First-principles data

* Ni2Ir (C2/m): r2SCAN states at the Fermi level per eV per atom of its element (Ni 3d) 1.09, states at the Fermi level per eV per atom of its element (Ir 5d) 1.09
* NiPt6Ge (nickel platinum germanide) (Fmmm): r2SCAN states at the Fermi level per eV per atom of its element (Ni 3d) 0.86, states at the Fermi level per eV per atom of its element (Pt 5d) 0.72, states at the Fermi level per eV per atom of its element (Ge 4s) 0.078, states at the Fermi level per eV per atom of its element (Ge 4p) 0.16
* PrRuSn (Pnma): r2SCAN states at the Fermi level per eV per atom of its element (Pr 5d) 0.49, states at the Fermi level per eV per atom of its element (Ru 4d) 0.71, states at the Fermi level per eV per atom of its element (Sn 5s) 0.018, states at the Fermi level per eV per atom of its element (Sn 5p) 0.39
* NiSiSb (P21/c): r2SCAN states at the Fermi level per eV per atom of its element (Ni 3d) 0.097, states at the Fermi level per eV per atom of its element (Si 3p) 0.085, states at the Fermi level per eV per atom of its element (Sb 5s) 0.014, states at the Fermi level per eV per atom of its element (Sb 5p) 0.10